{"compound": "AsO₈SbScY", "space_group": "I4̄m2, tetragonal", "method": "MACE-MPA-0 (machine-learned potential)", "bulk modulus [GPa]": 140}
{"compound": "NNbTa", "space_group": "P4/nmm, tetragonal", "method": "DFT (PBEsol)", "lowest optical phonon at the zone centre (negative if imaginary) [cm⁻¹]": 99.98}
{"compound": "Sc3GaN", "space_group": "Pm-3m", "method": "SevenNet-0 (machine-learned potential)", "volume [Å³ per atom]": 17.2}
{"compound": "CoO₁₂Sc₆", "space_group": "R3̄, rhombohedral", "method": "HSE06 hybrid DFT", "density of states within about 0.4 eV of the Fermi level [states/eV per atom]": 0.109, "spin polarisation near the Fermi level [%]": -89.85}
{"compound": "CrN₄Ti₃", "space_group": "Pm3̄m, cubic", "method": "r2SCAN meta-GGA", "remark": "doubtful", "largest spin moment on one atom [μB]": 2.280}
{"compound": "MoSi₂Ti₃", "space_group": "Fmm2, orthorhombic", "system": "+1% [010] uniaxial strain", "method": "r2SCAN meta-GGA", "lattice constant a [Å]": 4.940, "lattice constant b [Å]": 8.517, "lattice constant c [Å]": 8.624, "density [g/cm³]": 5.413, "mean distance to the nearest neighbour [Å]": 2.554, "shortest distance from Ti to its first shell of neighbours [Å]": 2.599}
{"compound": "CuScSe2", "space_group": "I-42d", "method": "HSE06 hybrid DFT", "calculated smallest direct gap [eV]": 2.400, "hole mass (harmonic mean over directions) [m_e]": 1.622}
{"compound": "Cl₄GaOOs", "space_group": "C2/m, monoclinic", "method": "rVV10", "bulk modulus [GPa]": 40}
{"compound": "CdMg₂OS₂", "space_group": "Cm, monoclinic", "method": "HSE06 hybrid DFT", "remark": "doubtful: it includes the strain energy of another functional's geometry", "energy of mixing from CdMg2O3 and CdMg2S3 in the P3m1 structure [meV/atom]": 68.75}
{"compound": "ordered Ga₁.₅Al₀.₅NAs", "space_group": "R3m, rhombohedral", "method": "r2SCAN meta-GGA", "volume [Å³ per atom]": 16.6}
{"compound": "CaZnOS", "space_group": "P3m1", "method": "HSE06 hybrid DFT", "lattice constant a [Å]": 3.724, "lattice constant c [Å]": 5.804, "density [g/cm³]": 3.657, "mean distance to the nearest neighbour [Å]": 2.116, "mean distance from Ca to its 3 nearest neighbours [Å]": 2.288, "experimental value": "CaZnOS (hexagonal, P63mc): density 3.66 g/cm³ (calculated from lattice parameters)"}
{"compound": "B₄Ca₂Co₄NO", "space_group": "Cmmm, orthorhombic", "method": "r2SCAN meta-GGA", "volume [Å³ per atom]": 10.2}